Calculated properties

We ran B3LYP on SrZn$_{15}$O$_{16}$ [Cm] and found that its atomic volume is 12.7 Å3/atom. When a Ba$_5$V$_3$O$_{12}$F(0001) slab [P6$_3$/m] is calculated with DD-RSH-CAM, as a correction to r2SCAN+rVV10, the ionization energy (IE) calculated with the DD-RSH-CAM hybrid functional is 7.64 eV and the depth of the DD-RSH-CAM conduction band minimum below the vacuum level is -0.25 eV. When Zr$_4$GaC$_2$ [P6$_3$/mmc] is calculated with DFT-r2SCAN, the shear modulus G is 81 GPa and the elastic modulus is 203 GPa. When CaZn$_2$N$_2$ [P$\bar{3}$m1] is calculated with the study of doping limits (r2SCAN, against HSE06's band edges), the upper limit of the Fermi level under n-type doping, measured down from the CBM is 0.13 eV, the p-type pinning energy relative to the VBM is 0.08 eV and the larger of the n-type and p-type doping limits is 0.13 eV. We ran DFT-r2SCAN on Ag2MgGeSe2S2 [C2] and found that its atomic volume is 24.0 Å3/atom. When Ba$_{16}$Zr$_3$Ti$_{12}$RuO$_{48}$ [P1] is calculated with HSEsol, the heat of formation is -3.29 eV atom⁻¹. We ran r2SCAN (on a learned potential's structures, which DFT didn't relax again where its forces were small, with any size correction from that potential's own relaxations) on wollastonite (calcium metasilicate) [P$\bar{1}$] (remark: here with no correction for the supercell's size) and found that its diffusion barrier of interstitial copper along the most favourable path is 0.875 eV. When the (011) surface of Hf3AuN [Cmcm] is calculated with DFT-r2SCAN, the E$_{surf}$ is 2.04 J m⁻². When Li$_5$Ni$_2$Fe$_5$O$_{12}$ [Cm] is calculated with r2SCAN+U, the maximum local magnetic moment is 3.94 μB, the magnetization is 0.00 T and the energy gain of the FM state over the most stable alternative spin configuration is -144 meV per magnetic atom. We ran HSE06+D3 on BiInS$_3$ [Pnma] and found that its heat of formation is -0.59 eV atom⁻¹. When columbite-type ZrTi$_2$O$_6$ is calculated with DFT-HSE06, the heat of formation is -3.33 eV atom⁻¹. When m-lithium zirconate is calculated with DFT-r2SCAN, the D$_{calc}$ is 4.19 g cm⁻³, the energy above the convex hull of competing phases is -18 meV atom⁻¹ and the cohesive energy is 5.85 eV atom⁻¹. As measured, it has a density of 4.15 g/cm³.